Simulation summary

monoclinic hafnia (space group No. 14), silicon replacing hafnium complexed with sulfur replacing oxygen (SiHf–SO), charge -1, spin 1/2, on the O site with 4 Hf at a mean 2.20 Å, about C1 symmetry, nucleus: O with 1 Si at 1.70 Å and 2 Hf at 2.12 to 2.13 Å, 1.7 Å from the atom with the most spin by HSE06 (remark: this charge is never the stable one) → net p spin on the atom (in its PAW sphere) 0.029 electrons
wurtzite aluminum nitride (space group No. 186), lithium replacing aluminum complexed with germanium replacing aluminum (LiAl–GeAl), charge 0, spin 1/2, about Cs symmetry, nucleus: Li with 4 N at 1.94 to 2.33 Å, part of the defect, 2.33 Å from the atom with the most spin by HSE06 → net p spin on the atom (in its PAW sphere) 0.002 electrons
monoclinic zirconium dioxide, nickel replacing zirconium (NiZr), charge -2, spin 1, about C1 symmetry, nucleus: O with 2 Zr at 1.97 to 2.09 Å and 1 Ni at 1.98 Å, 1.98 Å from the atom with the most spin by HSE06 → net p spin on the atom (in its PAW sphere) 0.037 electrons